Calculated properties

clean Mo(110), band of the rock of CH3 bonded to Al (the lower in wavenumber of 2 such; one mode per cell) at the reacting site after the step AlMe2(OiPr) → AlMe(OiPr)* + Me*, A_cell = 1.1 nm²; PBEsol (remark: not checked against measurements; the product may have lower forms); infrared intensity per cell for polarization perpendicular to the surface: 0.0 km/mol
Pb2ZrTiO6 in R3m, Cd on Ti's site; HSE06 (remark: this charge state isn't settled); Cd–O nearest-neighbour bond length for charge +2: 2.12 Å; displacement of Cd from the lattice site in charge state +2: 0.10 Å; Cd–O nearest-neighbour bond length for charge -2: 2.16 Å; displacement of Cd from the lattice site in charge state -2: 0.03 Å